## ceria (CeO₂) in Fm3̄m, substitutional chromium on the cerium site (CrCe)
HSE06 results
remark: a charge may not be stable; less sure for a partly filled d or f shell; r2SCAN misplaces the host's 4f levels; the host's gap may be too narrow; this method missed its lab check
transition level above valence band (+2/0): 1.79 eV
transition level below conduction band (+2/0): 1.84 eV

## gas-phase dissociative ionization e⁻ + TaCl3(OiPr)2 → TaCl3(OiPr) + OiPr⁺ (rearranged) + 2 e⁻
ωB97M-V//ωB97X-D3(BJ) results
remark: not checked against measurements
thermochemical threshold energy at 0 K: 9.84 eV

## baddeleyite (ZrO₂), substitutional yttrium on the zirconium site (YZr), μ_tot(q = 0) = 1 μB, μ_tot(q = -1) = 0 μB
DD-r²SCAN results
remark: the same atoms are lower as another defect; the carrier changes its orbital on the way; the host also self-traps holes; from an extrapolated curve; such barriers missed their lab check, and real ones can be far lower
classical capture barrier from the configuration-coordinate curves (hole capture at charge -1): 0.02 eV
Marcus capture barrier (hole capture at charge -1): 0.02 eV

## Si3N4, recoiling Si atom, β-Si3N4 structure, bonded to 4 N, 182-atom cell at 0 K, kicked about 3° off [0001], 31° from pointing at a bonded neighbour, on a line that passes 0.1 Å from the Si atom 2.9 Å ahead, one trajectory after a recoil of 106 eV
HSE06 on r²SCAN geometries results
remark: not checked against measurements
potential energy over the perfect crystal's (at the trajectory's highest frame): 76.80 eV

## zinc-blende BN, substitutional manganese on the boron site (MnB), overall spin moment 1 μB when the defect charge is +1, 2 μB when it is 0, metastable arrangement when it is 0
r²SCAN + one-dimensional multiphonon theory with HSE06 coupling results
remark: a lower electronic state was found; other routes probably dominate; such values missed their lab check badly, and real capture can be far faster
direct multiphonon capture cross-section at 300 K (hole capture at charge 0): 5.5e-20 cm²

## MgZn3Se4 in P-43m, P on Zn's site, an ordered alloy
r²SCAN with HSE06 band edges results
remark: a charge may not be stable; the host's gap may be too narrow
transition level above valence band (+2/+1): 0.46 eV
transition level below conduction band (+2/+1): 2.18 eV

## AlN in P63mc, ordered alloy with Te on 1 of 8 N sites, wurtzite structure, neutral Al8N7Te cell of symmetry P3m1, in tension along [0001], other stresses relaxed
r2SCAN results
distance between the Al-N neighbours that the load stretches most (at 8.8% tensile strain): 2.363 Å

## initially bare 4H-SiC(112̄0) after adsorption of 7.5 F per nm², removal of one surface atom as SiF4(g), 1.07 nm^2 surface supercell
r²SCAN+rVV10 results
remark: not checked against measurements; an upper bound
removal energy (at the easiest site found, with any ligands taken from the surface): 4.05 eV

## wurtzite ZnO in P6₃mc, complex formed by substitutional indium on the zinc site and the hydrogen interstitial (In_Zn–Hᵢ), overall spin moment 1 μB when the defect charge is +1, 0 μB when it is 0, metastable arrangement when it is 0
DD-r²SCAN results
remark: one charge is never the lowest (negative U); the pair isn't bound at some charges; such values missed their lab check
relaxation energy (charge +1, from the geometry of charge 0): 0.76 eV
Huang Rhys factor (charge +1, from the geometry of charge 0): 25
effective phonon energy (charge +1, along the +1/0 configuration coordinate): 25 meV
relaxation energy (charge 0, from the geometry of charge +1): 0.55 eV
Huang Rhys factor (charge 0, from the geometry of charge +1): 17
effective phonon energy (charge 0, along the +1/0 configuration coordinate): 25 meV

## reaction Si2H6* → 2 SiH3* on Ru/Si-terminated CsCl-type RuSi(110) precovered with 6.2 CO per nm², cell cross-section 0.97 nm^2
harmonic transition-state theory on rev-vdW-DF2 results
remark: this method missed its lab check on clean surfaces' barriers; an adsorbate has partly split; an adsorbed state may be short-lived; it may split as it lands
log10 of the forward rate constant in s⁻¹ (200 °C): 5.8
log10 of the forward rate constant in s⁻¹ (300 °C): 7.1
log10 of the forward rate constant in s⁻¹ (400 °C): 7.9

## amorphous La₂Hf₂O₇ network, reaction Hf-O + H2 → Hf-H + H-O of one molecule with one Hf-O bond, at one 1.98 Å bond of the attacked HfO6 unit, selected for low transition-state energy, the leaving O bound to 1 Hf and 2 La at 106° and 128° from the bond
transition-state theory on r²SCAN+rVV10 results
remark: not checked against measurements; a learned potential made the glass; other bonds change too; the search is unsure in glasses with a metal; rough, as the saddle's unstable mode wasn't resolved; the attacked bond doesn't fully break; no tunnelling or back reaction
log10 of the rate constant in s⁻¹ (once the molecule is beside the bond, 400 °C): 7.3
log10 of the rate constant in s⁻¹ (once the molecule is beside the bond, 900 °C): 9.3

## Pca2_1 Hf₀.₅Zr₀.₅O₂ (111) slab in vacuum (10 cation layers), polarization along c, alternating Hf and Zr planes, 1 F⁻ adsorbed on the positive surface and as many O replaced by F on the negative surface per 45 Å² cell
r²SCAN+rVV10 results
remark: not checked against measurements
mean cation Bader charge in cation layer 1 (counted from the polarization's positive face): 2.66 e
mean cation Bader charge in cation layer 2 (counted from the polarization's positive face): 2.67 e
mean cation Bader charge in cation layer 3 (counted from the polarization's positive face): 2.67 e
mean cation Bader charge in cation layer 4 (counted from the polarization's positive face): 2.67 e
mean cation Bader charge in cation layer 5 (counted from the polarization's positive face): 2.67 e
mean cation Bader charge in cation layer 6 (counted from the polarization's positive face): 2.67 e